Calculated properties

| Compound | Symmetry | Case | Functional | Remark | Vertical optical emission energy, conduction band to defect, charge -1 before capture [eV] | Vertical defect-to-conduction-band transition energy, initial charge -2 [eV] |
|---|---|---|---|---|---|---|
| monoclinic HfO2 | P21/c | Al on Hf's site next to interstitial H, net spin 1 μB at charge -1 and 0 μB at charge -2, in a metastable form at charge -1 | HISS | one charge is never the lowest (negative U); it has rearranged away from the named sites; such values missed their lab check | 1.11 | 5.06 |